DFT results

Task: estimate the DFT-r2SCAN result for Hf6MoPt (I4/mmm).
Answer: field gradient Vzz (Pt) 11.2 ×10²¹ V/m² and field gradient's asymmetry (Pt) 0.00

Q: What does DFT-r2SCAN give for AlRuIrO₆ (P-31c, trigonal)?
A: The field gradient Vzz (Ir) is 22.6 ×10²¹ V/m², the field gradient's asymmetry (Ir) is 0.00, the quadrupole coupling size (Ir) is 447 MHz and the highest NQR line (Ir) is 223 MHz.

Q: What does DFT-r2SCAN give for HoPtSi (Pnma, orthorhombic)?
A: The field gradient Vzz (Pt) is 16.1 ×10²¹ V/m² and the field gradient's asymmetry (Pt) is 0.25.

Task: estimate the r2SCAN+rVV10 result for RbKHgBr₄ (P2₁/m, monoclinic).
Answer: field gradient Vzz (Hg) 7.41 ×10²¹ V/m², field gradient's asymmetry (Hg) 0.15, quadrupole coupling size (Hg) 69.4 MHz and highest NQR line (Hg) 34.8 MHz

Task: estimate the r2SCAN+rVV10 result for Sr8NiPd2 (C2/m).
Answer: field gradient Vzz (Ni) 1.62 ×10²¹ V/m², field gradient's asymmetry (Ni) 0.87, quadrupole coupling size (Ni) 6.33 MHz, highest NQR line (Ni) 3.54 MHz, field gradient Vzz (Pd) 6.37 ×10²¹ V/m² and field gradient's asymmetry (Pd) 0.51

Task: estimate the DFT-r2SCAN result for Ba₂Pt₂Au (C2/c, monoclinic).
Answer: field gradient Vzz (Pt) 34.5 ×10²¹ V/m² and field gradient's asymmetry (Pt) 0.74

Q: What does r2SCAN+rVV10 give for Cs₃AuCl₂ (Immm, orthorhombic)?
A: The field gradient Vzz (Au) is 0.84 ×10²¹ V/m², the field gradient's asymmetry (Au) is 0.50, the quadrupole coupling size (Au) is 11.1 MHz and the highest NQR line (Au) is 5.77 MHz.

Q: What does DFT-r2SCAN give for La₂IrPdAu (P4/nmm, tetragonal)?
A: The field gradient Vzz (Ir) is 11.0 ×10²¹ V/m², the field gradient's asymmetry (Ir) is 0.00, the quadrupole coupling size (Ir) is 217 MHz and the highest NQR line (Ir) is 109 MHz.

Q: What does DFT-r2SCAN give for La4IrAl (F-43m)?
A: The field gradient Vzz (Ir) is 25.9 ×10²¹ V/m², the field gradient's asymmetry (Ir) is 0.00, the quadrupole coupling size (Ir) is 511 MHz and the highest NQR line (Ir) is 256 MHz.

Task: estimate the r2SCAN+U result for NiAu₂F₈ (P2₁/c, monoclinic).
Answer: field gradient Vzz (Au) -25.9 ×10²¹ V/m² and field gradient's asymmetry (Au) 0.10

Q: What does DFT-r2SCAN give for RhPtCu6 (P4/mmm)?
A: The field gradient Vzz (Pt) is 1.38 ×10²¹ V/m² and the field gradient's asymmetry (Pt) is 0.00.

Task: estimate the DFT-r2SCAN result for La₈CoIr₂ (C2/m, monoclinic).
Answer: field gradient Vzz (Ir) -34.4 ×10²¹ V/m² and field gradient's asymmetry (Ir) 0.13